First-principles data

We ran HSE06 on r²SCAN+rVV10 geometries on an unsupported (100) nanosheet comprising 2 cationic layers of c-HfO$_{2}$ (Fm-3m) (no adsorbates, symmetry imposed) (remark: not checked against measurements; keeps its phase only while its symmetry is held; the k-mesh can miss a band edge) and found that its depth of the bulk conduction band minimum below the mean vacuum level of the two faces is 4.10 eV.
When the bond-breaking step that turns adsorbed SiCl$_{2}$I into adsorbed SiCl$_{2}$ plus iodine adatom on Co/Si-terminated CoSi(100) is calculated with harmonic transition-state theory on rev-vdW-DF2 (remark: this method missed its lab check on barriers), the log10(k$_{1}$/s⁻¹), forward step, T = 200 °C is 11.1, the log10(k$_{1}$/s⁻¹), forward step, T = 300 °C is 11.4, the log10(k$_{1}$/s⁻¹), forward step, T = 400 °C is 11.6 and the log10 of the reverse rate constant in s⁻¹ at 300 °C, per site at unit coverages is 11.8.
We ran rev-vdW-DF2 on the reaction Ir(acac)* → Ir(CH3C(O)CHC(CH2)O)* + H* on Al/Ir-terminated IrAl(110) (acac: acetylacetonate) (remark: this method puts whole depositions too far uphill) and found that its ΔE$_{r}$ (each adsorbed species calculated separately) is -0.42 eV.
When gaseous Zn(O2CH)2⁻ (doublet, rearranged, anion of: bis(formato)zinc) is calculated with ωB97X-D3(BJ), the ZPE correction is 1.237 eV.
We ran harmonic transition-state theory on r²SCAN+rVV10//rev-vdW-DF2 on the reaction RuO(C6H6)* → RuO* + C6H6* on Ru(10-15) (remark: the same calculation in rev-vdW-DF2 missed its lab check on barriers) and found that its log10 of the reverse rate constant in s⁻¹ at 300 °C, per site at unit coverages is 6.7.
When the reaction O-InMe2* + NH3 → O-InMe(NH2)* + CH4 (co-reactant's ligand exchange; following O-H* + InMe3 → O-InMe2* + CH4; the grafted In is bonded to one O and one OH of the surface) on α-cristobalite SiO$_{2}$(101) with single silanols (one OH per surface Si) at 4.9 per nm² (1.63 nm² supercell) is calculated with HSE06-D3(BJ)//r²SCAN+rVV10 (remark: r2SCAN+rVV10 missed its lab check on barriers), the transition-state energy relative to the adsorbed state is 1.22 eV, the transition-state energy relative to the separated reactants is 0.34 eV and the reverse activation barrier measured from the adsorbed final state is 1.12 eV.
When the gas-phase reaction Ga(thd) → Ga + thd (thd: 2,2,6,6-tetramethyl-3,5-heptanedionato) is calculated with ωB97M-V//PBE0-D3(BJ) (remark: not checked against measurements), the bond dissociation enthalpy (BDE) at 298 K is 425.7 kJ mol⁻¹, the free energy change ΔG for the reaction at 298 K, 1 bar is 378 kJ mol⁻¹, the free energy change ΔG for the reaction at 500 K, 1 bar is 345 kJ mol⁻¹ and the free energy change ΔG for the reaction at 700 K, 1 bar is 312 kJ mol⁻¹.
When an O atom (bonded to 1 Ga and 2 Zn; 3.41 Å from the defect) at interstitial H (charge +1; as a hydroxyl; nearest metals Zn at 2.5 Å, Ga at 2.7 Å, In at 2.8 Å, Zn at 2.9 Å and Zn at 3.0 Å) in low-density non-crystalline InGaZnO$_{4}$ (mass density 5.53 g/cm³) is calculated with HSE06 on r²SCAN geometries (remark: such values missed their lab check; a learned potential made the glass; the sign means little, as η is near 1), the ¹⁷O quadrupolar coupling constant C_Q is 5.34 MHz.
We ran scalar-relativistic r²SCAN on an isolated pair of neutral Ta atoms (lowest electronic state found, relative to the separate atoms) (remark: not checked against measurements; lacks spin-orbit coupling, which matters here) and found that its interaction energy ΔE$_{int}$ at 1.1 Å is 151.3 eV, its interaction energy ΔE$_{int}$ at 1.2 Å is 90.15 eV, its interaction energy ΔE$_{int}$ at 1.3 Å is 53.07 eV, its interaction energy ΔE$_{int}$ at 1.4 Å is 30.30 eV, its interaction energy ΔE$_{int}$ at 1.5 Å is 16.41 eV and its interaction energy ΔE$_{int}$ at 1.6 Å is 7.794 eV.
We ran r²SCAN molecular dynamics on one impact of a neutral 8 eV He atom on clean W(100) surface (incident along the normal, on a line that passes 0.70 Å from W at the top and 1.57 Å from W 1.5 Å below the top, slab at 0 K) (remark: not checked against measurements; one trajectory, not a mean) and found that its E$_{kin}$(reflected He) is 7.65 eV, its He energy retention on reflection is 95.6 %, its exit angle of the scattered He from the surface normal is 60 ° and its angular deflection of the scattered helium from its initial direction is 120 °.
We ran HSE06 at r²SCAN's lattice on interstitial nitrogen in beta-silicon nitride in P6$_{3}$/m, no. 176 (charge state -3, C_3h symmetry) and found that its ⟨d(N–Si)⟩ over 3 Si neighbors of the defect N is 1.739 angstrom.
We ran PBEsol + transition-state theory with r²SCAN vibrations on the rhodium monovacancy on the mixed rhodium–silicon termination of MnP-type RhSi(101) (lowest-energy surface reconstruction found within the (1×1) cell) (remark: the same calculation in r2SCAN missed its lab check on pure metals' adatoms; a lower path may exist) and found that its log10 of the defect diffusion coefficient along [010] in cm²/s at 300 °C is -18.3, its log10 of the surface-layer thickness–diffusivity product for mass transport (δD, cm^3 s^-1), 100 °C, along [010], at exact stoichiometry is -52.4, its log10 of the surface-layer thickness–diffusivity product for mass transport (δD, cm^3 s^-1), 300 °C, along [010], at exact stoichiometry is -37.6 and its log10 of the surface-layer thickness–diffusivity product for mass transport (δD, cm^3 s^-1), 400 °C, along [010], at exact stoichiometry is -33.4.
When hafnium incorporated at one Si lattice site 1.5 Å beneath the IrSi(011) surface (Si-terminated) (b < a < c setting) is calculated with rev-vdW-DF2 (remark: this method missed its lab check on pure metals; a whole plane shifted sideways, so it may depend on the slab's size; reference state: a whole plane shifted sideways, so it may depend on the slab's size), the ΔE$_{seg}$ (this site minus the equivalent site at 4.5 Å depth) is 0.17 eV.
We ran r²SCAN+rVV10 on bare buckled-dimer Si(100), p(2×2) cell, following HCl adsorption to 0.8 × 10¹⁴ molecules cm⁻² (1.18 nm² supercell) (remark: from a provisional projection) and found that its ICOHP(H-Si), mean for added H bonded to 1 Si is -6.09 eV and its mean ICOBI per H–Si bond, added H with 1 Si neighbours is 0.94.
We ran r²SCAN+rVV10//rev-vdW-DF2 on an adlayer of EtCp on Ni(111) (1.32 nm² cell) (remark: not checked against measurements; its magnetic state may differ from rev-vdW-DF2's) and found that its average formation energy per adsorbed species at 1.5 per square nanometre, relative to CH$_{4}$ and H$_{2}$ in the gas phase is 6.00 eV, its average formation energy per adsorbed species at 2.3 per square nanometre, relative to CH$_{4}$ and H$_{2}$ in the gas phase is 6.06 eV and its average formation energy per adsorbed species at 3.0 per square nanometre, relative to CH$_{4}$ and H$_{2}$ in the gas phase is 6.25 eV.
When the gas-phase dissociation BMe3(PH3) → BMe2(PH3) + CH3 is calculated with B2GP-PLYP-D3(BJ)//ωB97X-D3(BJ) (remark: not checked against measurements), the bond dissociation energy at 0 K is 3.48 eV.
We ran DFT-PBEsol on Er on C's site in C in Fd-3m (charge -1) (remark: from a small supercell, whose images affect the defect strongly) and found that its isotropic on-site force constant of Er is 39.4 eV/Å².
We ran PBEsol + dilute-defect thermodynamics with r²SCAN vibrations on Al on Mo's site in Al8Mo3 in C2/m (site of multiplicity 2 and symmetry 2/m, cell with β = 101°) (remark: not checked against measurements) and found that its log10 of the equilibrium defect concentration per lattice site at 400 °C in the stoichiometric crystal is -20.7, its log₁₀ of the thermal-equilibrium defect concentration per lattice site at 400 °C for an 0.2 at.% Al excess is -11.0 and its log₁₀ of the thermal-equilibrium defect concentration per lattice site at 400 °C for an 0.2 at.% Mo excess is -30.0.
We ran one-shot HSE06 on r²SCAN+rVV10 orbitals and geometries on the 6-cation-layer free-standing (001) slab of C2/m θ-Al$_{2}$O$_{3}$ (indexed on a 11.8 × 2.9 × 5.6 Å cell, 2×1 cell, with 1 × (O added as a peroxide) on each face per 34 Å² cell) (remark: not checked against measurements) and found that its surface formation energy (mean of both faces, relative to the crystal and free O2 at 0 K) is 1.8 J/m2, its energy above the bulk α polymorph (corundum, R$\bar{3}$c) plus free O$_{2}$ at 0 K is 359.3 meV per cation, its energy of the crystal that it was cut from relative to the bulk α (corundum, R-3c) phase is 45.1 meV per cation, its ΔE$_{rxn}$ for bare film + O$_{2}$ → surface peroxide, per O added (negative if exothermic) is -1.246 eV and its change in ionization potential relative to the bare film (from the bulk VBM, averaged over both surfaces) is -0.56 eV.
When the reaction Si-O + H2O → Si-OH + H-O of one molecule with one Si-O bond in Si$_{36}$F$_{8}$O$_{68}$ model of FSG (SiOF) containing 7 atom % F (at one 1.63 Å bond picked for a low transition state and for a low product, with the attacked Si bonded to 4 O, and the leaving O to 2 Si at an angle of 123° to the bond, with the molecule beside it, before it reacts) is calculated with r²SCAN+rVV10 (remark: the glass is a bond-switching model), the separation between the Si under attack and the departing O is 1.62 angstrom, the Si···O separation of the attacked centre and the guest molecule's O is 3.15 angstrom, the O(molecule)–H(transferred) distance is 0.97 angstrom and the d(O_leaving–H_transferred) is 3.42 angstrom.
When SrMg in Pm-3m (r2SCAN structure) is calculated with LAK + Boltzmann transport with a constant relaxation time (remark: the same calculation in r2SCAN missed its lab check on Hall coefficients for a constant mean free path), the initial slope dρ_H/dB of the ordinary Hall resistivity at 295 K (negative if electron-like) is 0.930 ×10⁻¹⁰ m³/C.
When the gas-phase dissociative electron attachment e⁻ + ZnMe(OtBu) → ZnMe⁻ + OtBu is calculated with PBE0-D3(BJ)//ωB97X-D3(BJ) (remark: not checked against measurements), the E$_{th}$ (thermochemical, 0 K) is 2.90 eV.
When the reaction SiMe3(NHSiMe3) → C6H18NSi2* + H* (by C-H scission; SiMe3(NHSiMe3) = hexamethyldisilazane) on bare Cu(111) (0.88 nm² cell, gas at 10 Pa) is calculated with transition-state theory on rev-vdW-DF2//r²SCAN+rVV10 (remark: this method missed its lab check on sticking probabilities; crowded by its periodic images), the Arrhenius E$_{a}$ of the reaction from the adsorbed state at 250 °C is 1.24 eV, the log10 of the rate constant from the adsorbed state in s⁻¹ at 250 °C is -0.5, the log10 k$_{r}$ (reverse reaction, k$_{r}$ in s⁻¹) at 250 °C is 6.4 and the log10 γ (γ = reaction probability per collision) at 250 °C is -11.1.
When an adlayer of NH3 on Si/Ti-terminated Ti5Si3(0001) (1.44 nm² cell) is calculated with r²SCAN+rVV10//rev-vdW-DF2 (remark: not checked against measurements; run without spin, with rev-vdW-DF2's change with spin added; the program warned about an electronic state), the integral adsorption energy per adsorbate at 0.7 nm⁻² (negative if bound) is -1.37 eV, the integral adsorption energy per adsorbate at 2.8 nm⁻² (negative if bound) is -1.20 eV, the integral adsorption energy per adsorbate at 4.2 nm⁻² (negative if bound) is -1.10 eV and the integral adsorption energy per adsorbate at 5.6 nm⁻² (negative if bound) is -0.99 eV.
When monoclinic (P21/c) HfO2 with N on 9.38% of the anion sites and compensating vacancies on 4.69% of the O sites (stress-free, Hf32O55N6 cell) is calculated with r²SCAN+rVV10 (remark: not checked against measurements), the isotropic aggregate bulk modulus, (K$_{V}$ + K$_{R}$)/2 is 222 GPa and the arithmetic mean of the Voigt and Reuss shear moduli is 100 GPa.
When the reaction CH3CN* → CH2CN* + H* on Mo(110) is calculated with harmonic transition-state theory on optB88-vdW//rev-vdW-DF2 (remark: the same calculation in rev-vdW-DF2 missed its lab check on barriers), the log10(k$_{1}$/s⁻¹), forward step, T = 200 °C is 3.8, the log10(k$_{1}$/s⁻¹), forward step, T = 300 °C is 5.4, the log10(k$_{1}$/s⁻¹), forward step, T = 400 °C is 6.6, the log10 of the reverse rate constant in s⁻¹ at 300 °C, per site at unit coverages is 7.0 and the log10 of the reaction probability per gas-surface collision at 300 °C is 0.0.
We ran r²SCAN+rVV10//rev-vdW-DF2 on H atom transfer from adsorbed TiHCl$_{3}$ to the Al-terminated Al$_{3}$Ti(110) surface, leaving TiCl$_{3}$* (remark: the same calculation in rev-vdW-DF2 missed its lab check; may include the slab's own magnetism) and found that its activation barrier relative to the adsorbed reactant is 0.73 eV.
When CH$_{3}$ on Al-terminated RuAl(100) is calculated with rev-vdW-DF2, the d$_{min}$(C–Al), adsorbate C to surface Al is 2.01 angstrom and the C–H bond distance in the adsorbate is 1.10 angstrom.
We ran r²SCAN+rVV10 on r²SCAN geometries on an interstitial Cu atom in densified a-SiO$_{2}$ (q = +2, E$_{F}$ = E$_{g}$/2 above the VBM, average of the lowest-energy sites of all cells) (remark: not checked against measurements; the glass is a bond-switching model) and found that its solution energy relative to bulk Cu is 4.43 eV and its E$_{sol}$ vs. isolated Cu atom is 0.29 eV.
We ran DFT-r2SCAN on a stack of Al2O3 on As-terminated In0.5Ga0.5As(001) (interface 1, the upper As-terminated (001) face of In0.5Ga0.5As against Al2O3) (remark: one small model of the interface; the alloy is an ordered stand-in; the same calculation in HSE06 missed its lab check) and found that its valence band offset, E$_{VBM}$(In$_{0.5}$Ga$_{0.5}$As) − E$_{VBM}$(a-Al$_{2}$O$_{3}$) is 3.41 eV and its conduction band offset, E$_{C}$(a-Al$_{2}$O$_{3}$) − E$_{C}$(In$_{0.5}$Ga$_{0.5}$As) is 0.77 eV.
When the aqueous conversion of [Hf(C4H3O6)(OH)3(H2O)]²⁻ (distorted octahedral, singlet, ligand bound by 1 alcohol O and 1 carboxyl O, protonated at alcohol O) to [Hf(C4H3O6)(OH)3]²⁻ (octahedral, singlet, ligand bound by 1 alcohol O and 2 carboxyl O, protonated at alcohol O) (balanced by liquid water; ligand, in any protonation state: L-tartrate) is calculated with ωB97M-V/SMD//B3LYP-D4 with no outer waters (remark: not checked against measurements), the standard Gibbs energy difference (products − reactants) at 25 °C is -18.8 kJ mol⁻¹.
We ran r²SCAN on r²SCAN+rVV10 geometries on the reaction Si-O + HCl → Si-Cl + H-O of one molecule with one Si-O bond in hybrid organosilica glass (SiCOH) with CH$_{2}$ substituted for one in four bridging oxygens (simulation cell Si$_{32}$C$_{16}$O$_{48}$H$_{32}$) (cleavage of one 1.63 Å bond chosen for a low-lying product, between an attacked Si bonded to 3 O and 1 C and a leaving O bridging 2 Si at an angle of 148°) (remark: the same calculation in r2SCAN+rVV10 missed its lab check on reaction energies; the glass is a bond-switching model) and found that its ΔE$_{rxn}$ (vs. free molecule + empty glass, negative = favourable) is 0.27 eV.